Computed values

Neutral V(Ni) (site 3 of 3) in Mn3FePt2Ni6 in No. 25 (24-atom cell, chemical potentials of the pure elements) was studied in DFT (r2SCAN), where its ΔE_f equals 1.8 eV. Within r2SCAN+rVV10, O(N) (next to 6 Mo) in NbMo2CrN4 in No. 156 (1-in-16 replacement) is found to have a ΔE_sub of -0.6 eV. Within HSEsol, the (110) surface of Y4ZnAl3 in P4/mmm (12.4 Å film) is found to have a calculated VBM–CBM gap of 0.0 eV. Within DFT-PBEsol, a neutral Tl interstitial in Cs4TlCl5 in I4 (40-atom cell) is found to have a total magnetic moment per cell of 1 Bohr magnetons and a maximum local spin moment of 0.173 Bohr magnetons. A (001)-oriented surface of Nb2Pt3 in No. 71 (14.2 Å slab) was studied in hybrid DFT (HSE06), where its mean density of states in a window of roughly ±0.2 eV centred on E_F equals 0.822 states/eV per atom. Measurements on ThPtIn (P-62m) find a = 7.535 Å (Fe2P type, along a). ThPtIn in No. 189 was studied in DFT (r2SCAN), where its lattice constant a equals 7.594 angstrom, its c lattice constant equals 4.196 angstrom, its mass density equals 12.88 g/cm³, its ⟨d_NN⟩ equals 2.934 angstrom and its shortest interatomic distance equals 2.815 angstrom. Within hybrid DFT (HSE06), a (100) film of LaAu3Al3 (about 9 Å thick (on the ordered crystal's own axes)) is found to have a calculated VBM–CBM gap of 0.0 eV. S(Se) (next to 3 Cd and 1 Mg) in ordered Mg0.125Cd0.75Zn0.125Se in No. 111 (1-in-16 replacement) was studied in DFT (r2SCAN), where its ΔE_sub equals -0.2 eV. Cl(Te) in Sc3Sb2Te in No. 194 (1-in-6 replacement) was studied in DFT (r2SCAN), where its lattice constant a equals 4.159 angstrom, its c lattice constant equals 20.34 angstrom, its mean distance between the dopant and its 6 nearest neighbours equals 3.057 angstrom and its change in average atomic volume equals -0.548 %. A (11-20)-oriented surface of ordered Mg0.25Cd0.75S0.25Te0.75 in No. 160 (8.9 Å slab) was studied in HISS, where its calculated VBM–CBM gap equals 2.8 eV. Within hybrid DFT (HSE06), Sb substituting for Si in La4SiAs2Se in P2/m (1 in 4) (remark: doubtful: the average over energy may be far from the value at the Fermi level itself, and can even change the other way) is found to have a mean density of states in a window of roughly ±0.4 eV centred on E_F of 0.158 states/eV per atom. Within hybrid DFT (HSE06), the (110) surface of Al2SbBi in I-42d (13.3 Å film) is found to have a valence band maximum below the vacuum level of 4.9 eV. Within rVV10, ordered SnSe1.5Te0.5 in No. 31 (remark: doubtful: it relaxed to a cell whose proportions differ from the given one's by over 8%) is found to have a formation energy per atom of -0.2 eV atom⁻¹. A (101)-oriented surface of Nb4WSi3 in No. 140 (9.0 Å slab) was studied in hybrid DFT (HSE06), where its calculated VBM–CBM gap equals 0.0 eV. Ni2AuZn in P4/mmm was studied in DFT (r2SCAN), where its net spin moment equals 0.2 μB per atom. Within WC, neutral O(i) in Cs3SO4F in No. 215 (supercell of 36 atoms) is found to have a total magnetic moment per cell of 2 Bohr magnetons. Experiment gives TiPt3 (Pm-3m) a = 3.898 Å (L1_2, 298 K). Within DFT (r2SCAN), L12 TiPt3 is found to have a lattice constant a of 3.921 angstrom. Within DFT-PBEsol, Li(Ga) (site 1 of 2) in alpha′-Ga2S3 in No. 9 (1-in-24 replacement) is found to have a ΔE_sub of 1.2 eV. KLaSn2O6 in No. 121 was studied in DFT (r2SCAN), where its formation energy per atom equals -2.4 eV atom⁻¹. TiMo8 in No. 139 was studied in hybrid DFT (HSE06), where its mean density of states in a window of roughly ±0.2 eV centred on E_F equals 0.382 states/eV per atom. Within HSEsol, a (100)-oriented surface of ordered Mg0.5Cd0.5S in No. 33 (10.6 Å slab) is found to have a valence band maximum below the vacuum level of 6.9 eV. Within DFT (LDA), Zn3GaO4 in No. 121 is found to have a mean density of states in a window of roughly ±0.4 eV centred on E_F of 0.103 states/eV per atom. Within optB88-vdW, a (110)-oriented surface of CrNi4 in No. 87 (11.7 Å slab) (remark: doubtful: it includes the strain energy of another functional's geometry) is found to have a specific surface energy of 3.1 J/m2. Sc3CuCd3Si2 in No. 189 was studied in DFT-PBEsol, where its spectral reflectance at 589 nm equals 54.74 %, its real refractive index (589 nm) equals 3.866, its optical extinction coefficient at a wavelength of 589 nm equals 3.239, its real refractive index (193 nm) equals 1.059 and its optical extinction coefficient at a wavelength of 193 nm equals 2.278.